Simulation summary

We ran r²SCAN on the (10-12) facet of hexagonal AlCu<sub>2</sub>Yb in P6<sub>3</sub>/mmc, No. 194 and found that its vacuum work function is 3.65 eV.
When the (3 1 0) facet of tetragonal Ru<sub>4</sub>PrB<sub>4</sub> in P4<sub>2</sub>/n, No. 86 is calculated with LDA, the vacuum work function is 4.55 eV.